Computed values

According to HSE12s, Fe substituting for Re in ReAgF6 [R-3] (1 in 4) has a net spin magnetic moment per cell of 9 Bohr magnetons and a maximum site-projected spin moment of 4.293 Bohr magnetons. At the DFT-PBEsol level, the (11-20) surface of Mg2B [P-3m1] (6.3 Å film) shows a mean density of states in a window of roughly ±0.2 eV centred on E_F of 0.394 states/eV per atom.